DFT results

Q: What does RPBE on r2SCAN+rVV10 geometries give for FE Hf₀.₅Zr₀.₅O₂(111) (Pca2_1) between (111)-oriented platinum plates with no voltage across them (6 cation planes thick, ordered alloy, fcc Pt strained to fit the film, abrupt single-domain model, polarization counted from cubic fluorite, with Y in place of all the outermost cations and 1/2 O removed for each outermost cation at its top interface, at the bottom electrode) (remark: the same calculation in r2SCAN+rVV10 missed its lab check; an electrode reconstructed; includes any change in the interface's bonding)?
A: The change in electron barrier height on polarisation reversal (pointing away from the electrode minus towards it) is -0.05 eV.

Task: estimate the r2SCAN+rVV10 result for the etch step (*Ge)3GeF + H(g) → (*Ge)2GeHF + *Ge• (H• breaking the Ge-Ge back bond) on F-terminated Ge(111) (one F per surface Ge atom) (1.25 nm² cell) (remark: a structure isn't fully relaxed; its k-points omit Γ, so the gap may be too wide).
Answer: calculated band gap of the thin slab before the reaction step, including surface states 1.37 eV

Q: What does r2SCAN give for the Nᵢ defect in zinc-blende SiC (3C polytype, charge 0, C2v symmetry, local vibrational mode: the 3rd highest of 4)?
A: The vibrational frequency in the harmonic approximation is 1036 1/cm and the harmonic frequency ω with nitrogen-15 substituted for the defect's nitrogen-14 atom is 1011 1/cm.

Task: estimate the r2SCAN on HSE06 geometries result for the C(Al)-Va(Al) complex in alpha-Al₂O₃ (charge +3, spin 5/2, about C1 symmetry, nucleus: C with 3 O at 1.28 to 1.29 Å, part of the defect, 6.87 Å from the atom with the most spin) (remark: in a test radical the isotropic part was over 25% off the all-electron value).
Answer: ¹³C isotropic hyperfine parameter a_iso -0.01 MHz and b(¹³C) (where A∥ = a + 2b) 0.18 MHz

Task: estimate the r2SCAN result for an O atom (bonded to 3 Ga; 3.77 Å from the defect) at an O vacancy holding two H (charge +2; as one H on metal and a hydroxyl; the missing O was bonded to 3 Ga; nearest metals Ga at 1.8 Å, Ga at 1.8 Å, Ga at 2.3 Å, Ga at 2.9 Å and Ga at 3.3 Å) in Ga₂O₃ in the amorphous state (remark: such values missed their lab check; a learned potential made the glass).
Answer: ¹⁷O QCC (C_Q) 4.66 MHz and asymmetry ηQ of the quadrupole coupling tensor 0.63

Q: What does r2SCAN on HSE06 geometries give for the N(O)-Hᵢ complex in orthorhombic HfO₂ (Pca2₁) (charge +1, spin 1/2, on the O site with 3 Hf at a mean 2.10 Å, about C1 symmetry, nucleus: N with 1 H at 1.02 Å and 3 Hf at 2.13 to 2.49 Å, part of the defect and with the most spin) (remark: this charge is never the stable one; the electron may be partly the host's own)?
A: The Voronoi atomic spin population ρ is 0.598 electrons.

Task: estimate the PBEsol ΔSCF on r2SCAN+rVV10 geometries result for a surface Ti atom (bonded to 3 N, and to 3 O of the adsorbate; 0.1 Å above the adsorbate-free surface's top heavy atom) beside reacted RuO4 (split into Ru (on Ti) and 4 × O (on Ti)) on bare TiN(111), ending in Ti (coverage 1.08 per nm²) (remark: its lab check passed, but had no case like this; other products may be lower).
Answer: XPS chemical shift of Ti 2p3/2 from the substrate component 0.52 eV

Q: What does LAK on r2SCAN geometries give for a Zn atom (bonded to 4 O at 1.98 to 2.01 Å) in a-InGaZnO (In:Ga:Zn = 1:3:2) (defect-free, quenched sample 8) (remark: such values missed their lab check; a learned potential made the glass)?
A: The ⁶⁷Zn quadrupole coupling constant (C_Q) is -13.0 MHz.